{"compound": "GeO8PbSiZr", "space_group": "I-4", "method": "RPBE", "remark": "doubtful: it includes the strain energy of another functional's geometry", "energy of mixing ΔE_mix (reference states: Zr2GeSiO8 and Pb2GeSiO8, both in space group I-4) [meV/atom]": -5.187}